Computed values

In2SeS, freestanding sheet
functional: DFT (PBEsol)
mean nearest-neighbor separation: 2.550 angstrom
vertical distance between the top and bottom atoms: 5.428 angstrom
cell parameter a: 3.921 angstrom
unit-cell edge length b: 6.782 angstrom
⟨d⟩ from the In site to its 4 NNs: 2.628 angstrom

GeBiInTe4, freestanding sheet, uniaxial strain of +2.4% parallel to the shortest primitive vector, no Poisson relaxation
functional: DFT (PBE)
mean nearest-neighbor separation: 2.923 angstrom
vertical distance between the top and bottom atoms: 10.95 angstrom
smallest first-neighbour distance of germanium: 2.844 angstrom
longest Ge bond length in the first coordination shell: 2.876 angstrom

hexagonal Ge2Sb2Te5 in P-3m1, +1.2% shear strain between [0001] and [1-100]
functional: rev-vdW-DF2
mean nearest-neighbor separation: 2.992 angstrom
smallest first-neighbour distance of germanium: 2.976 angstrom
longest Ge bond length in the first coordination shell: 3.014 angstrom

PdTe2 in #164, +2.25% [1-100]/[0001] shear strain
functional: DFT (PBEsol)
mean nearest-neighbor separation: 2.688 angstrom
smallest first-neighbour distance of tellurium: 2.688 angstrom
longest Te bond length in the first coordination shell: 2.702 angstrom

Ga2TeSe, freestanding sheet
functional: DFT (PBEsol)
mean nearest-neighbor separation: 2.497 angstrom
vertical distance between the top and bottom atoms: 4.870 angstrom
cell parameter a: 3.903 angstrom
⟨d⟩ from the Ga site to its 4 NNs: 2.531 angstrom

orthorhombic BaTiO3, -2.4% biaxial strain in (001), no Poisson relaxation
functional: DFT (PBEsol)
mean nearest-neighbor separation: 2.069 angstrom
smallest first-neighbour distance of barium: 2.739 angstrom
longest Ba bond length in the first coordination shell: 2.905 angstrom

RuNiGe4 in #166, +2% uniaxial deformation along [11-20], cell otherwise fixed
functional: DFT (PBEsol)
mean nearest-neighbor separation: 2.479 angstrom
smallest first-neighbour distance of nickel: 2.461 angstrom
longest Ni bond length in the first coordination shell: 2.507 angstrom

TaW7 in #10, -2.25% uniaxial deformation along [001], cell otherwise fixed
functional: DFT (PBEsol)
mean nearest-neighbor separation: 2.692 angstrom
smallest first-neighbour distance of tantalum: 2.693 angstrom
longest Ta bond length in the first coordination shell: 2.746 angstrom

LaAlPAs in Pmm2, on the lattice of InAlPAs
functional: DFT (PBEsol)
mean nearest-neighbor separation: 2.477 angstrom
⟨d⟩ from the La site to its 4 NNs: 2.723 angstrom

HfZrIrP in #6, in the HfZrCoP lattice
functional: DFT (PBE)
mean nearest-neighbor separation: 2.528 angstrom
⟨d⟩ from the Ir site to its 2 NNs: 2.431 angstrom

K2PtH6 in Fm-3m, +2.4% biaxial strain in the (110) plane, other dimensions held
functional: DFT (PBE)
mean nearest-neighbor separation: 1.935 angstrom
smallest first-neighbour distance of potassium: 2.925 angstrom
longest K bond length in the first coordination shell: 2.989 angstrom

PdRu3Si4 in #38, in the PdNi3Si4 lattice
functional: DFT (PBEsol)
mean nearest-neighbor separation: 2.283 angstrom
⟨d⟩ from the Ru site to its 6 NNs: 2.391 angstrom

In2AlN3 in Cm, on the lattice of Ga2AlN3
functional: DFT (PBEsol)
mean nearest-neighbor separation: 1.866 angstrom
⟨d⟩ from the In site to its 4 NNs: 2.002 angstrom

bcc Rb, +3% uniaxial deformation along [001], cell otherwise fixed
functional: DFT (PBEsol)
mean nearest-neighbor separation: 4.851 angstrom
smallest first-neighbour distance of rubidium: 4.851 angstrom
longest Rb bond length in the first coordination shell: 4.851 angstrom

Na6O2BrI in #123, +1% biaxial strain in (100), no Poisson relaxation
functional: DFT (PBE)
mean nearest-neighbor separation: 2.536 angstrom
smallest first-neighbour distance of iodine: 3.322 angstrom
longest I bond length in the first coordination shell: 3.386 angstrom

SnGe2O6 in #21
functional: DFT (PBEsol)
remark: doubtful
mean nearest-neighbor separation: 1.759 angstrom
⟨d⟩ from the Ge site to its 4 NNs: 1.737 angstrom

Ba2CdB6O12 in #148, +4.5% [1-100]/[0001] shear strain
functional: DFT (PBE)
mean nearest-neighbor separation: 1.541 angstrom
smallest first-neighbour distance of barium: 2.781 angstrom
longest Ba bond length in the first coordination shell: 3.018 angstrom

Ge2V2Te5 in #164, -1.5% biaxial strain in (0001), no Poisson relaxation
functional: rVV10
mean nearest-neighbor separation: 2.847 angstrom
smallest first-neighbour distance of germanium: 2.961 angstrom
longest Ge bond length in the first coordination shell: 2.997 angstrom

CaPbTi2O6 in P4mm, +1.5% uniaxial strain along [110], other dimensions held
functional: DFT (PBE)
mean nearest-neighbor separation: 1.978 angstrom
smallest first-neighbour distance of lead: 2.484 angstrom
longest Pb bond length in the first coordination shell: 2.827 angstrom

RbCuTiN2 in #115, +1.6% biaxial strain in (110), no Poisson relaxation
functional: DFT (PBEsol)
mean nearest-neighbor separation: 2.208 angstrom
smallest first-neighbour distance of titanium: 2.020 angstrom
longest Ti bond length in the first coordination shell: 2.020 angstrom

TaAl2 in #65, in the TaZn2 lattice
functional: DFT (PBEsol)
mean nearest-neighbor separation: 2.672 angstrom
⟨d⟩ from the Al site to its 12 NNs: 2.767 angstrom

Nb3Se2S4, freestanding sheet
functional: DFT (PBE)
mean nearest-neighbor separation: 2.510 angstrom
vertical distance between the top and bottom atoms: 3.485 angstrom
cell parameter a: 5.867 angstrom
⟨d⟩ from the Nb site to its 6 NNs: 2.528 angstrom

fluorite CaF2, +1% biaxial strain in (001), no Poisson relaxation
functional: DFT (PBE)
mean nearest-neighbor separation: 2.404 angstrom
smallest first-neighbour distance of calcium: 2.404 angstrom
longest Ca bond length in the first coordination shell: 2.404 angstrom

Mn6GeSi in #123, in the Ru6GeSi lattice
functional: DFT (PBE)
mean nearest-neighbor separation: 2.619 angstrom
⟨d⟩ from the Mn site to its 12 NNs: 2.694 angstrom

Ge3C in P3m1, -2.4% uniaxial strain along [11-20], other dimensions held
functional: DFT (PBEsol)
mean nearest-neighbor separation: 2.132 angstrom
smallest first-neighbour distance of carbon: 1.988 angstrom
longest C bond length in the first coordination shell: 2.157 angstrom

V2Sn3S8Se2 in #156, +3% biaxial strain in (0001), no Poisson relaxation
functional: PBE+D3(BJ)
mean nearest-neighbor separation: 2.545 angstrom
smallest first-neighbour distance of tin: 2.583 angstrom
longest Sn bond length in the first coordination shell: 2.685 angstrom

SnSiS2Se2, freestanding sheet, both in-plane lattice constants changed by -1.2%
functional: DFT (PBEsol)
mean nearest-neighbor separation: 2.419 angstrom
vertical distance between the top and bottom atoms: 2.980 angstrom
smallest first-neighbour distance of tin: 2.547 angstrom
longest Sn bond length in the first coordination shell: 2.636 angstrom

KCl, in the RbCl lattice
functional: DFT (PBE)
mean nearest-neighbor separation: 3.350 angstrom
⟨d⟩ from the K site to its 6 NNs: 3.350 angstrom

Pb2TiRuO6 in I4/m, +1.6% uniaxial strain along [001], other dimensions held
functional: DFT (r2SCAN)
mean nearest-neighbor separation: 2.118 angstrom
smallest first-neighbour distance of oxygen: 1.967 angstrom
longest O bond length in the first coordination shell: 2.013 angstrom

BaCoSO in #63, +2.25% uniaxial deformation along [010], cell otherwise fixed
functional: DFT (PBEsol)
mean nearest-neighbor separation: 2.238 angstrom
smallest first-neighbour distance of sulfur: 2.279 angstrom
longest S bond length in the first coordination shell: 2.279 angstrom

Ga4NP3 in #115, +2.25% [100]/[001] shear strain
functional: DFT (PBE)
mean nearest-neighbor separation: 2.249 angstrom
smallest first-neighbour distance of phosphorus: 2.332 angstrom
longest P bond length in the first coordination shell: 2.360 angstrom

TaNb2Se6 in #12, +3% biaxial strain in (001), no Poisson relaxation
functional: PBE+D3(BJ)
mean nearest-neighbor separation: 2.588 angstrom
smallest first-neighbour distance of niobium: 2.570 angstrom
longest Nb bond length in the first coordination shell: 2.706 angstrom